Calculated properties

| Compound | Symmetry | Case | Functional | IP [eV] |
|---|---|---|---|---|
| C₅H₉CdClN₂S₃ | P1̄, No. 2 | (010) surface, top layer S, then C, H, H and H, from the bulk band edges | HSE | 7.33 |
| CuC₂NH₂Br | P1̄, No. 2 | (011̄) surface, top layer H, then Br, from the bulk band edges | r2SCAN+rVV10 | 4.69 |
| LaY₃O₆ | Ia3̄, No. 206 | (111) surface, top layer 3 O, then 6 O, from the bulk band edges | HSE | 6.42 |
| Ba₃SrCa₂Te₆ | C2/m, No. 12 | (100) surface, top layer Te, then BaCaTe, from the bulk band edges | HSE | 4.91 |
| K₂Nb₃O₅Cl₇ | C2/c, No. 15 | (100) surface, top layer K, then 3 Cl, from the bulk band edges | r²SCAN | 7.28 |
| WSb₂O₆ | P1̄, No. 2 | (100) surface, top layer Sb, then O and O, from the bulk band edges | r²SCAN | 5.96 |
| Be₂Ge₂As₃P | C2, No. 5 | (111̄) surface, top layer BeAs, then GeAs, from the bulk band edges | HSE | 5.37 |
| Sr2Si5N8 | Pmn21 | (100) surface, ending in half a plane of Si2N4 over Sr2Si3N4, from the bulk band edges | r²SCAN | 5.60 |